Simulation summary

## monoclinic hafnium oxide, O-site N next to Hf-site Mg, charge +2, spin 1/2, on the O site with 3 Hf at a mean 2.08 Å, about C1 symmetry, nucleus: Hf with 6 O at 2.00 to 2.26 Å and 1 N at 2.61 Å, 2.61 Å from the atom with the most spin
DFT-HSE06 results
remark: the isotropic part lacks core polarization
¹⁷⁷Hf principal hyperfine coupling constant (smallest in magnitude): -8.22 MHz
¹⁷⁷Hf HFC principal value Aii (second largest in magnitude): -15.5 MHz
¹⁷⁷Hf principal hyperfine coupling constant (largest in magnitude): -16.9 MHz

## ordered Hf0.5Zr0.5O2 (space group No. 7), Zr monovacancy, polar orthorhombic phase, Hf and Zr in alternate (001) planes, charge -1, spin 1/2, about C1 symmetry, nucleus: Hf with 7 O at 2.02 to 2.39 Å, 2.39 Å from the atom with the most spin
DFT-HSE06 results
remark: the state is in doubt; the isotropic part lacks core polarization
¹⁷⁷Hf principal hyperfine coupling constant (smallest in magnitude): -0.91 MHz
¹⁷⁷Hf HFC principal value Aii (second largest in magnitude): -4.26 MHz
¹⁷⁷Hf principal hyperfine coupling constant (largest in magnitude): -4.36 MHz